r2SCAN meta-GGA predicts that Sr2BaBN3 (P4/mmm, tetragonal) has an onset energy of strong light absorption (abs. coeff. 10/μm) of 2.367 eV, a reflectivity R(λ = 589 nm) of 18.48 %, a RI at 589 nm of 2.459, an absorption index k at 589 nm of 0.317, a RI at 193 nm of 2.163 and an absorption index k at 193 nm of 0.786.
r2SCAN meta-GGA gives Ga2AlAsSb2 (P1, triclinic) an onset energy of strong light absorption (abs. coeff. 10/μm) of 1.822 eV, a reflectivity R(λ = 589 nm) of 40.22 %, a RI at 589 nm of 4.329, a RI at 193 nm of 0.978 and an absorption index k at 193 nm of 2.482.
mTASK predicts that SrScAgTe3 (Cmcm, orthorhombic) has an onset energy of strong light absorption (abs. coeff. 10/μm) of 2.366 eV, a reflectivity R(λ = 589 nm) of 27.77 %, a RI at 589 nm of 3.217, an absorption index k at 589 nm of 0.177, a RI at 193 nm of 2.002 and an absorption index k at 193 nm of 1.573.
HSE06 hybrid DFT predicts that InGaAl8As4Sb6 (Pm, monoclinic) has an onset energy of strong light absorption (abs. coeff. 10/μm) of 2.595 eV, a reflectivity R(λ = 589 nm) of 32.05 %, a RI at 589 nm of 3.604, an absorption index k at 589 nm of 0.128, a RI at 193 nm of 1.141 and an absorption index k at 193 nm of 2.582.
r2SCAN meta-GGA gives AgScO2 (C2/m, monoclinic) an onset energy of strong light absorption (abs. coeff. 10/μm) of 3.288 eV, a reflectivity R(λ = 589 nm) of 18.01 %, a RI at 589 nm of 2.475, an absorption index k at 589 nm of 0.000, a RI at 193 nm of 1.613 and an absorption index k at 193 nm of 1.068.
HSEsol+SOC gives Ca6Si2NF (Fm-3m, cubic) an onset energy of strong light absorption (abs. coeff. 10/μm) of 1.290 eV, a reflectivity R(λ = 589 nm) of 34.46 %, a RI at 589 nm of 3.431, an absorption index k at 589 nm of 1.144, a RI at 193 nm of 1.009 and an absorption index k at 193 nm of 1.777.
r²SCANh gives ZrAuIn (F-43m, cubic) an onset energy of strong light absorption (abs. coeff. 10/μm) of 1.427 eV, a reflectivity R(λ = 589 nm) of 51.22 %, a RI at 589 nm of 5.317, an absorption index k at 589 nm of 1.923, a RI at 193 nm of 1.729 and an absorption index k at 193 nm of 2.341.
GGA-PBEsol gives Mg2AgGaSe2S2 (Fmm2, orthorhombic) an onset energy of strong light absorption (abs. coeff. 10/μm) of 2.758 eV, a reflectivity R(λ = 589 nm) of 23.00 %, a RI at 589 nm of 2.832, an absorption index k at 589 nm of 0.165, a RI at 193 nm of 2.375 and an absorption index k at 193 nm of 1.899.
evGW0@PBEsol predicts that CuAgB2C8N8 (F-43m, cubic) has an onset energy of strong light absorption (abs. coeff. 10/μm) of 5.905 eV, a reflectivity R(λ = 589 nm) of 5.584 %, a RI at 589 nm of 1.619, an absorption index k at 589 nm of 0.000, a RI at 193 nm of 2.069 and an absorption index k at 193 nm of 0.472.
GW (G0W0 from r²SCAN) gives La2Bi2O4IBr3 (I4mm, tetragonal) an onset energy of strong light absorption (abs. coeff. 10/μm) of 4.941 eV, a reflectivity R(λ = 589 nm) of 14.90 %, a RI at 589 nm of 2.257, an absorption index k at 589 nm of 0.000, a RI at 193 nm of 3.028 and an absorption index k at 193 nm of 1.345.
r²SCAN0 gives Sc4SiGe3O14 (R-3m) an onset energy of strong light absorption (abs. coeff. 10/μm) of 7.402 eV, a reflectivity R(λ = 589 nm) of 9.781 %, a RI at 589 nm of 1.910, an absorption index k at 589 nm of 0.000, a RI at 193 nm of 2.251 and an absorption index k at 193 nm of 0.000.
r2SCAN meta-GGA gives Cs2Rb4Au6Sb3As (Pm, monoclinic) an onset energy of strong light absorption (abs. coeff. 10/μm) of 1.994 eV, a reflectivity R(λ = 589 nm) of 39.36 %, a RI at 589 nm of 4.196, an absorption index k at 589 nm of 0.826, a RI at 193 nm of 1.294 and an absorption index k at 193 nm of 1.244.
GGA-PBEsol predicts that BaSbO3 (C2/m, monoclinic) has an onset energy of strong light absorption (abs. coeff. 10/μm) of 1.594 eV, a reflectivity R(λ = 589 nm) of 29.73 %, a RI at 589 nm of 1.759, an absorption index k at 589 nm of 1.550, a RI at 193 nm of 2.296 and an absorption index k at 193 nm of 1.043.
GGA-PBEsol gives BaN3Cl (P2_1/m, monoclinic) an onset energy of strong light absorption (abs. coeff. 10/μm) of 4.428 eV, a reflectivity R(λ = 589 nm) of 12.70 %, a RI at 589 nm of 2.107, an absorption index k at 589 nm of 0.000, a RI at 193 nm of 1.673 and an absorption index k at 193 nm of 0.543.
DD-r²SCANH predicts that Na5LiBi2O8 (Cmmm, orthorhombic) has an onset energy of strong light absorption (abs. coeff. 10/μm) of 3.621 eV, a reflectivity R(λ = 589 nm) of 11.36 %, a RI at 589 nm of 2.017, an absorption index k at 589 nm of 0.000, a RI at 193 nm of 2.313 and an absorption index k at 193 nm of 0.261.
r2SCAN meta-GGA predicts that a neutral O vacancy in Na2TlNbO4 (I-42m) (32-atom cell) has an onset energy of strong light absorption (abs. coeff. 10/μm) of 1.823 eV, a reflectivity R(λ = 589 nm) of 14.49 %, a RI at 589 nm of 2.121, an absorption index k at 589 nm of 0.425, a RI at 193 nm of 2.324 and an absorption index k at 193 nm of 1.131.